Computed values

Q: What does transition-state theory on rev-vdW-DF2//r²SCAN+rVV10 give for the reaction O-Ti(OiPr)3* + H2O → O-Ti(OH)(OiPr)2* + iPrOH (co-reactant's ligand exchange; following O-H* + Ti(OiPr)4 → O-Ti(OiPr)3* + iPrOH; the grafted Ti is bonded to one O and two OH of the surface) on (0001) surface of α-Al2O3, hydroxylated with 15.3 bridging OH per nm² (1.37 nm² cell) (remark: r2SCAN+rVV10 missed its lab check on barriers)?
A: The log10 of the number of barrier crossings per second per free site from the gas at 1 Torr and 100 °C is -3.0, the log10 of the number of barrier crossings per second per free site from the gas at 1 Torr and 200 °C is -2.1, the log10 of the number of barrier crossings per second per free site from the gas at 1 Torr and 300 °C is -1.4, the log10 of the number of barrier crossings per second per free site from the gas at 1 Torr and 400 °C is -1.0, the log10(k/s⁻¹) from the adsorbed state at 100 °C is -1.4 and the log10(k/s⁻¹) from the adsorbed state at 200 °C is 1.5.

Task: estimate the transition-state theory on rev-vdW-DF2//r²SCAN+rVV10 result for the reaction GaCl(g) + H* → GaHCl* (insertion in a surface bond) at a surface In atom on H-precovered InN(0001) (H on three top atoms in four, 1.30 nm² cell) (remark: not checked against measurements).
Answer: log10 of the number of barrier crossings per second per free site from the gas at 1 Torr, 550 °C 2.7, log10 of the number of barrier crossings per second per free site from the gas at 1 Torr, 700 °C 2.6, log10(k/s⁻¹) from the adsorbed state at 400 °C 2.7, log10(k/s⁻¹) from the adsorbed state at 550 °C 4.5 and log10(k/s⁻¹) from the adsorbed state at 700 °C 5.7

Q: What does transition-state theory on rev-vdW-DF2//r²SCAN+rVV10 give for the reaction N-H* + ZnMe2 → N-ZnMe* + CH4 (first ligand exchange) on β-Si3N4(0001) surface with 6.0 NH2/nm² and 6.0 NH/nm² (1.50 nm² cell) (remark: r2SCAN+rVV10 missed its lab check on barriers)?
A: The log10 of the number of barrier crossings per second per free site from the gas at 1 Torr and 100 °C is -10.3, the log10 of the number of barrier crossings per second per free site from the gas at 1 Torr and 200 °C is -7.9, the log10 of the number of barrier crossings per second per free site from the gas at 1 Torr and 300 °C is -6.3, the log10 of the number of barrier crossings per second per free site from the gas at 1 Torr and 400 °C is -5.2, the log10(k/s⁻¹) from the adsorbed state at 100 °C is -4.0 and the log10(k/s⁻¹) from the adsorbed state at 200 °C is -0.6.

Q: What does transition-state theory on HSE06-D3(BJ)//r²SCAN+rVV10 give for the reaction Si2H6(g) → SiH3* + SiH3* (dissociative adsorption; SiH3 goes to the In atom and SiH3 to the P atom) at two bonded surface atoms (bare In and bare P) on adsorbate-free InP(111)A in its (2×2) phase (1.80 nm² cell) (remark: r2SCAN+rVV10 missed its lab check on barriers)?
A: The log10 of the number of barrier crossings per second per free site from the gas at 1 Torr, 400 °C is -4.3, the log10 of the number of barrier crossings per second per free site from the gas at 1 Torr, 550 °C is -3.1, the log10 of the number of barrier crossings per second per free site from the gas at 1 Torr, 700 °C is -2.3, the log10(k/s⁻¹) from the adsorbed state at 400 °C is 2.2, the log10(k/s⁻¹) from the adsorbed state at 550 °C is 3.9 and the log10(k/s⁻¹) from the adsorbed state at 700 °C is 5.1.

Q: What does transition-state theory on HSE06-D3(BJ)//r²SCAN+rVV10 with a ωB97M-V cluster correction give for the etch step (*Ge)SiH2(OH) + HF(g) → *GeH + SiH2F(OH)(g) (HF breaking the last Si-Ge back bond) on hydrogen-terminated germanium (111) with one Ge-H bond per top-layer atom (1.25 nm² cell) (remark: r2SCAN+rVV10 missed its lab check on barriers)?
A: The decadic logarithm of the barrier-crossing frequency per vacant site in s⁻¹ from the gas at 1 Torr and 25 °C is -18.5, the decadic logarithm of the barrier-crossing frequency per vacant site in s⁻¹ from the gas at 1 Torr and 250 °C is -9.5, the decadic logarithm of the barrier-crossing frequency per vacant site in s⁻¹ from the gas at 1 Torr and 600 °C is -4.6, the log10(k/s⁻¹) for barrier crossing from the adsorbed state at 25 °C is -14.5, the log10(k/s⁻¹) for barrier crossing from the adsorbed state at 250 °C is -3.2 and the log10(k/s⁻¹) for barrier crossing from the adsorbed state at 600 °C is 2.9.

Task: estimate the transition-state theory on RPBE//r²SCAN+rVV10 result for the reaction H2O → OH* + H* (dissociative adsorption) on bare anatase TiO2(101) (1.16 nm² cell) (remark: r2SCAN+rVV10 missed its lab check on barriers).
Answer: log10 of the number of barrier crossings per second per free site from the gas at 1 Torr and 200 °C 0.7, log10 of the number of barrier crossings per second per free site from the gas at 1 Torr and 300 °C 0.9, log10 of the number of barrier crossings per second per free site from the gas at 1 Torr and 400 °C 1.1, log10(k/s⁻¹) from the adsorbed state at 100 °C 5.5, log10(k/s⁻¹) from the adsorbed state at 200 °C 6.9 and log10(k/s⁻¹) from the adsorbed state at 300 °C 7.8

Task: estimate the transition-state theory on rev-vdW-DF2//r²SCAN+rVV10 result for the reaction O-Si(SiCl3)Cl2* + NH3 → O-SiCl2(NH2)* + SiHCl3 (co-reactant's ligand exchange; following O-H* + Si2Cl6 → O-Si(SiCl3)Cl2* + HCl; the grafted Si is bonded to one O of the surface; SiCl3 = trichlorosilyl) on α-cristobalite SiO2(101) slab with 4.9 single Si–OH groups per square nanometer of surface (1.63 nm² cell) (remark: r2SCAN+rVV10 missed its lab check on barriers).
Answer: log10 of the number of barrier crossings per second per free site from the gas at 1 Torr and 100 °C -5.4, log10 of the number of barrier crossings per second per free site from the gas at 1 Torr and 200 °C -4.0, log10 of the number of barrier crossings per second per free site from the gas at 1 Torr and 300 °C -3.1, log10 of the number of barrier crossings per second per free site from the gas at 1 Torr and 400 °C -2.5, log10(k/s⁻¹) from the adsorbed state at 100 °C -0.9 and log10(k/s⁻¹) from the adsorbed state at 200 °C 2.0

Q: What does transition-state theory on HSE06-D3(BJ)//r²SCAN+rVV10 give for the etch step (*Si)SiCl3 + Cl(g) → *Si• + SiCl4(g) (Cl• breaking the last Si-Si back bond; once the site has reacted with 2 Cl2) on Si0.5Ge0.5(100)-(2×1), with one Cl on each dimer atom (at a site where one Si atom starts bonded to Cl at 2.05, Cl at 2.06, Cl at 2.06, Si at 2.46 Å, 1.22 nm² cell) (remark: this method missed its lab check on barriers; includes the strain of a crowded layer; one random arrangement of the alloy; semilocal DFT tends to lower or remove radicals' barriers; without the halogen atom's spin-orbit coupling)?
A: The common logarithm of the reaction frequency per free site in s⁻¹ at 25 °C, gas supplied at 1 Torr is -0.3, the common logarithm of the reaction frequency per free site in s⁻¹ at 250 °C, gas supplied at 1 Torr is 1.7 and the common logarithm of the reaction frequency per free site in s⁻¹ at 600 °C, gas supplied at 1 Torr is 2.7.

Task: estimate the transition-state theory on RPBE//r²SCAN+rVV10 result for the ligand transfer F* + AlCl(CH3)2 → CH3* + AlFCl(CH3), which hands CH3 to the added Zr atom (originally bonded to 6 F) on β-ZrF4(100) with one extra ZrF4 unit (1.54 nm² cell) (remark: r2SCAN+rVV10 missed its lab check on barriers; a higher saddle may lie on the way; a lower path may exist; a surface atom is also pulled from its site; the products lie above the transition state).
Answer: common logarithm of the reaction frequency per free site in s⁻¹ at 250 °C, gas supplied at 1 Torr -9.0, common logarithm of the reaction frequency per free site in s⁻¹ at 350 °C, gas supplied at 1 Torr -7.9, log10(k/s⁻¹) from the adsorbed state at 150 °C -1.1, log10(k/s⁻¹) from the adsorbed state at 250 °C 1.2 and log10(k/s⁻¹) from the adsorbed state at 350 °C 2.7

Q: What does transition-state theory on RPBE//r²SCAN+rVV10 give for the reaction H2S(g) → SH* + H* (dissociative adsorption; SH goes to the In atom and H to the Sb atom) at two bonded surface atoms (bare In and bare Sb) on InSb(110) surface without adsorbates (1.80 nm² cell) (remark: r2SCAN+rVV10 missed its lab check on barriers)?
A: The log10 of the number of barrier crossings per second per free site from the gas at 1 Torr, 300 °C is -3.8, the log10 of the number of barrier crossings per second per free site from the gas at 1 Torr, 400 °C is -2.8 and the log10 of the number of barrier crossings per second per free site from the gas at 1 Torr, 500 °C is -2.0.

Task: estimate the transition-state theory on RPBE//r²SCAN+rVV10 result for the etch step I2(g) → I (on a further Si) + I (on a further Si), with the surface's Si-Si parted, and Si-H formed (the first reaction of I2 near the Si-Si back bond of (*Si)3SiI) on hydrogen-terminated silicon (111) with one Si-H bond per top-layer atom (1.15 nm² cell) (remark: r2SCAN+rVV10 missed its lab check on barriers; another bond may react more easily; this method's largest rise lies between other states).
Answer: decadic logarithm of the barrier-crossing frequency per vacant site in s⁻¹ from the gas at 1 Torr and 25 °C -19.4, decadic logarithm of the barrier-crossing frequency per vacant site in s⁻¹ from the gas at 1 Torr and 250 °C -10.0 and decadic logarithm of the barrier-crossing frequency per vacant site in s⁻¹ from the gas at 1 Torr and 600 °C -4.9

Q: What does transition-state theory on RPBE//r²SCAN+rVV10 give for the ligand transfer F* + SiCl2(CH3)2 → Cl* + SiFCl(CH3)2, which hands Cl to a top Hf atom (originally bonded to 6 F) on amorphous HfOF2 (1.39 nm² cell) (remark: r2SCAN+rVV10 missed its lab check on barriers; one site of one small amorphous model; the barrier may be largely the molecule's release from another site)?
A: The common logarithm of the reaction frequency per free site in s⁻¹ at 150 °C, gas supplied at 1 Torr is -13.3, the common logarithm of the reaction frequency per free site in s⁻¹ at 250 °C, gas supplied at 1 Torr is -10.7 and the common logarithm of the reaction frequency per free site in s⁻¹ at 350 °C, gas supplied at 1 Torr is -9.0.

Q: What does transition-state theory on rev-vdW-DF2//r²SCAN+rVV10 give for the reaction O-InMe(dmp)* + H2O → O-In(OH)(dmp)* + CH4 (co-reactant's ligand exchange; following O-H* + InMe2(dmp) → O-InMe(dmp)* + CH4; the grafted In is bonded to two OH of the surface; dmp = 3-dimethylaminopropyl) on hydroxylated β-Ga2O3(010) with 5.8 terminal and 5.8 bridging OH/nm² (1.37 nm² cell) (remark: r2SCAN+rVV10 missed its lab check on barriers; a higher saddle may lie on the way; the barrier may be largely the molecule's release from another site)?
A: The log10 of the number of barrier crossings per second per free site from the gas at 1 Torr, 100 °C is -7.0, the log10 of the number of barrier crossings per second per free site from the gas at 1 Torr, 200 °C is -5.3, the log10 of the number of barrier crossings per second per free site from the gas at 1 Torr, 300 °C is -4.2, the log10 of the number of barrier crossings per second per free site from the gas at 1 Torr, 400 °C is -3.4, the log10(k/s⁻¹) from the adsorbed state at 100 °C is -4.2 and the log10(k/s⁻¹) from the adsorbed state at 200 °C is -0.8.

Task: estimate the transition-state theory on RPBE//r²SCAN+rVV10 result for the reaction PH3(g) → PH2* + H* (dissociative adsorption; PH2 goes to the Ga atom and H to the As atom) at two bonded surface atoms (bare Ga and bare As) on clean GaAs(111)A-2×2 (1.66 nm² cell) (remark: r2SCAN+rVV10 missed its lab check on barriers).
Answer: log10 of the number of barrier crossings per second per free site from the gas at 1 Torr, 400 °C -6.6, log10 of the number of barrier crossings per second per free site from the gas at 1 Torr, 550 °C -4.9 and log10 of the number of barrier crossings per second per free site from the gas at 1 Torr, 700 °C -3.7

Q: What does transition-state theory on rev-vdW-DF2//r²SCAN+rVV10 give for the etch step *GaBr2 + HBr(g) → *GaBr2-Br + H (on 1 As), where Br is shared with In (HBr splitting its H-Br bond; once the site has reacted with 2 HBr) on clean (110) facet of In0.5Ga0.5As (1.46 nm² cell) (remark: not checked against measurements; the alloy is an ordered stand-in; the molecule first splits at other atoms)?
A: The decadic logarithm of the barrier-crossing frequency per vacant site in s⁻¹ from the gas at 1 Torr and 600 °C is 4.1, the lg k, k in s⁻¹, from an intermediate at 25 °C is -2.8, the lg k, k in s⁻¹, from an intermediate at 250 °C is 3.9 and the lg k, k in s⁻¹, from an intermediate at 600 °C is 7.4.

Task: estimate the transition-state theory on ωB97M-V//r²SCAN+rVV10 result for the ligand transfer F* + SiF2Cl2 → Cl* + SiF3Cl, which hands Cl to a top La atom (originally bonded to 9 F) on LaF3(0001) (1.33 nm² cell) (remark: r2SCAN+rVV10 missed its lab check on barriers; a higher saddle may lie on the way; other bonds change too; the saddle covers only a later part of the step).
Answer: common logarithm of the reaction frequency per free site in s⁻¹ at 250 °C, gas supplied at 1 Torr 4.0, common logarithm of the reaction frequency per free site in s⁻¹ at 350 °C, gas supplied at 1 Torr 3.4, log10(k/s⁻¹) from the adsorbed state at 150 °C 7.2, log10(k/s⁻¹) from the adsorbed state at 250 °C 8.3 and log10(k/s⁻¹) from the adsorbed state at 350 °C 9.0

Task: estimate the transition-state theory on HSE06-D3(BJ)//r²SCAN+rVV10 result for the ligand transfer F* + SOCl2 → Cl* + SOFCl, which hands Cl to a top Zn atom (originally bonded to 5 F) on (110) facet of ZnF2 (1.65 nm² cell) (remark: r2SCAN+rVV10 missed its lab check on barriers; a lower path may exist).
Answer: common logarithm of the reaction frequency per free site in s⁻¹ at 150 °C, gas supplied at 1 Torr 0.7, common logarithm of the reaction frequency per free site in s⁻¹ at 250 °C, gas supplied at 1 Torr 0.7, common logarithm of the reaction frequency per free site in s⁻¹ at 350 °C, gas supplied at 1 Torr 0.8, log10(k/s⁻¹) from the adsorbed state at 150 °C 3.1, log10(k/s⁻¹) from the adsorbed state at 250 °C 5.0 and log10(k/s⁻¹) from the adsorbed state at 350 °C 6.3

Task: estimate the transition-state theory on RPBE//r²SCAN+rVV10 result for the reaction O-SiH2(NEt2)* + H2O → O-SiH2(OH)* + HNEt2 (co-reactant's ligand exchange; following O-H* + SiH2(NEt2)2 → O-SiH2(NEt2)* + HNEt2; the grafted Si is bonded to one O of the surface) on monoclinic HfO2(-111) ALD starting surface with 2.3 terminal hydroxyls and 2.3 bridging hydroxyls (OH) per nm² (1.31 nm² cell) (remark: r2SCAN+rVV10 missed its lab check on barriers; a higher saddle may lie on the way; the barrier may be largely the molecule's release from another site; this method's largest rise lies between other states).
Answer: log10 of the number of barrier crossings per second per free site from the gas at 1 Torr, 300 °C 2.8, log10 of the number of barrier crossings per second per free site from the gas at 1 Torr, 400 °C 2.7, log10(k/s⁻¹) from the adsorbed state at 100 °C 9.8, log10(k/s⁻¹) from the adsorbed state at 200 °C 10.5, log10(k/s⁻¹) from the adsorbed state at 300 °C 11.0 and log10(k/s⁻¹) from the adsorbed state at 400 °C 11.4